Simulation summary

Formula; Space group; Method; Remark; TO phonon frequency at Γ [cm-1]; lab value
LiV3O8; P21/m, #11; PBE+D3; the highest polar mode's; 1021; -
portlandite Ca(OH)2; -; HSE06+D3; the highest polar mode's; 3873; -
sphalerite (ZnS); -; revPBE; -; 250; zone-centre TO phonon 273 cm⁻¹ (cubic, 298 K, infrared absorption)
tetragonal TbPO4; -; r²SCAN+D3; the highest polar mode's; 1062; -
scheelite-type BaWO4; I41/a; DFT-PBEsol; the highest polar mode's; 800; -
KPb2Cl5; P21/c, #14; B3LYP; the highest polar mode's; 210; -
B1 BaSe; -; r²SCAN+rVV10; -; 111; zone-centre TO phonon 100 cm⁻¹
rocksalt NaBr; -; r²SCAN+rVV10; -; 149; zone-centre TO phonon 133 cm⁻¹ (rock-salt)
zinc-blende AlP; F-43m; PET-OMat, harmonic, on a structure that the potential relaxed and DFT didn't; -; 427; zone-centre TO phonon 54.5 meV (zincblende)
wurtzite AlN; P63mc; r²SCAN+D3; the highest polar mode's; 686; zone-centre TO phonon 667 cm⁻¹ (wurtzite, E1, whisker, Raman scattering)
spinel CdCr2O4; Fd-3m; revPBE+D3; the highest polar mode's; 578; -
PbF2; Fm-3m; rev-vdW-DF2; -; 111; zone-centre TO phonon 106 cm⁻¹ (fluorite, 298 K)
rocksalt AgF; -; r²SCAN+rVV10; -; 206; zone-centre TO phonon 176 cm⁻¹ (low temperature)
scheelite-type SrMoO4; I41/a, #88; PBE+U; the highest polar mode's; 786; -
delafossite CuInO2; -; B3LYP; the highest polar mode's; 591; -
YLF (LiYF4); -; RPBE; the highest polar mode's; 370; -